[r2SCAN+rVV10 with HSE06 band edges] ScNiBi(110) deposited on CuInS2(110): valence band lineup (ScNiBi measured from CuInS2) = 0.945 eV, conduction band lineup (ScNiBi measured from CuInS2) = -0.0386 eV
[r2SCAN+rVV10] PtSe2(0001)/Sb(0001) stack: ideal work of separation = 0.317 J m⁻², smallest cross-interface atomic separation = 3.33 angstrom, ΔΦ (PtSe2 relative to Sb) = 0.683 eV
[r2SCAN+rVV10 with HSE06 band edges] ZrSeS on MgAl2Se4 (remark: unreliable, as it has next to no gap; this method failed a lab check: barrier for holes): valence band lineup (MgAl2Se4 measured from ZrSeS) = 0.782 eV
[r2SCAN+rVV10] Rb2TeCl6(110)/CuInSe2(110) stack: ideal work of separation = 0.359 J m⁻², smallest cross-interface atomic separation = 2.28 angstrom, interfacial dipole = -0.660 eV